Sc6RhIn2 (P-62m) by r2SCAN meta-GGA → Rh atomic magnetic moment μ(Rh) 0.08 μ_B, In atomic magnetic moment μ(In) -0.06 μ_B
LaY4Te6 (Cmcm) by r2SCAN+rVV10 → formation energy per atom -1.7 eV per atom
Ti2Ir5Ge (Pbam) by r2SCAN meta-GGA → size of the Ge NMR quadrupolar coupling C_Q 29.2 MHz, highest NQR transition frequency for Ge 4.51 MHz
Cs2In6Ge3Te14 (P-3m1) by r2SCAN+rVV10 shifted to the HSE06 gap → RI at 589 nm (polarization ⊥ c) 3.29, n_c(589 nm) 3.21
Hf2Co4P3 (P-62m) by r2SCAN meta-GGA → slope of ln(magnetic moment) vs. ln(volume) 5.41, bulk modulus (K) 225 GPa
C22H28N2NiO10 (P-1) by r2SCAN+rVV10 → size of the Ni NMR quadrupolar coupling C_Q 11.3 MHz, highest NQR transition frequency for Ni 5.69 MHz
Y2AuAl (P4/mmm) by r2SCAN meta-GGA → Y 4d electron count per atom (filled states) 2.1, Y 4d-band center vs. E_F (occupied states) -2.40 eV, Au 5d electron count per atom (filled states) 9.6, Au 5d-band center vs. E_F (occupied states) -4.96 eV, Al 3p electron count per atom (filled states) 2.4, Al 3p-band center vs. E_F (occupied states) -2.05 eV
Mg2ZrPd3 (P-3m1) by r2SCAN meta-GGA → rigidity modulus 31.5 GPa, E 86.7 GPa, Poisson's ratio σ 0.38, density 7.53 g/cm3, bulk modulus (K) 117 GPa, universal elastic anisotropy index 1.8
HfSn2 (Fddd) by r2SCAN meta-GGA → atomic volume 22 Å^3/atom
LiZnAcF6 (P312) by r2SCAN meta-GGA → electron density-of-states effective mass 0.51 m₀, effective density of states at the conduction band edge at 300 K 9.3e+18 cm⁻³, energy difference between the first and second conduction bands 2.11 eV, hole effective mass 10 m₀, hole density-of-states effective mass 22 m₀, effective density of states at the valence band edge at 300 K 2.7e+21 cm⁻³
ScRhPtIn (I-4m2) by r2SCAN meta-GGA → K_0 164 GPa
ZrIrGa (Pnma) by r2SCAN meta-GGA → unscreened Drude plasma energy 4.06 eV, minimum unscreened plasma energy over polarizations 3.25 eV, lowest plasmon energy 16.77 eV, solar absorptance α_s (opaque) 42 %, visible light transmittance of a 10 nm film 24 %, spectral width of the indefinite-permittivity range 0.00 eV